First-principles data

When tetragonal intermetallic Ti2Ag (space group I4/mmm) is calculated with DFT (PBEsol), the average volume per atom is 16.6 Å3/atom.